First-principles data

Br3 Cl1 H8 Li4 O4 (space group Pm, no. 6) was studied in PBEsol, where its a equals 5.527 Å, its cell length b equals 7.697 Å, its lattice parameter c equals 5.578 Å, its density equals 2.625 g/cm3, its average distance from each atom to its closest neighbor equals 1.452 Å and its angle between the a and c axes of the conventional cell equals 91.06 °.